First-principles data

Crystal	Space group	Case	Functional	Remark	Result
TiCl₂	R3m	-	HSE06+D3(BJ)	-	calculated minimum vertical band gap 1.553 eV; hole effective mass (harmonic mean over directions) 0.665 m₀
Y₆Ga₂O	Fm3̄m	-	MS1	-	volume 24 Å3/atom
Ga₂Al₃N₄P	R3m	neutral Al vacancy (site 2 of 3), 30-atom cell	r2SCAN meta-GGA	-	N(E) within ~0.4 eV of E_F 0.065 states/eV per atom
(010) SrSnS₂ surface	Cm	5.9 Å film	optB86b-vdW	-	CBM depth below vacuum 2.2 eV
(010) AgH₃NBr surface	P2₁/m	14.8 Å film	HSE06 hybrid DFT	-	CBM depth below vacuum 2.3 eV
Na₈Cu₅O₁₀	Cm	-	HISS	-	maximum local spin moment 0.724 μ_B
Cd₂Hg₄STe₅	P3m1	neutral Te vacancy (site 3 of 5), 36-atom cell, from the pure elements	HSE06 hybrid DFT	doubtful: it includes the strain energy of another functional's geometry	defect formation enthalpy ΔH_f 2.6 eV
HfPdCuIn	F4̄3m	-	TM	-	N(E) within ~0.2 eV of E_F 0.384 states/eV per atom; average Fermi velocity 5.060 10⁵ m/s
Zr4CSb2As	P-3m1	(11-20) surface, 3.6 Å film	r2SCAN meta-GGA	-	surface energy γ 1.0 J/m2
Cu2Sb-type MnAlGe	-	substitutional Ga on the Ge site, 1 in 8	optPBE-vdW	doubtful: it includes the strain energy of another functional's geometry	substitutional energy -0.1 eV
ZrPt₆Al	P4/mmm	-	HSE06 hybrid DFT	-	N(E) within ~0.4 eV of E_F 0.332 states/eV per atom
(101̄0) ordered Pb₂CdSe₂.₅Te₀.₅ surface	P3̄m1	7.4 Å film	DFT (PBEsol)	-	CBM depth below vacuum 4.1 eV